First-principles data

1. Mg₄MnB₁₀ [P6/mmm]: r2SCAN bandwidth of hyperbolic dispersion 0.00 eV, CIELAB chroma 4, lightness in CIE L*a*b* colour space 72.7, colour coordinate a* -1, b* value 4, smallest eigenvalue of the plasma frequency tensor 2.04 eV
2. chalcopyrite CdGeP2 [I-42d], temperature: 300, bands: hse06, carriers: holes, doping: 19: strained cells' stresses (r2SCAN) longitudinal modulus M passed to AMSET 125 GPa
3. BaLa₄Ag₅ [P4/mmm]: r2SCAN ΔE_f -0.25 eV/atom
4. Au₈SnS₆ [Pna2₁]: TASK calculated min. direct gap minus E_g (TASK mGGA) 0.15 eV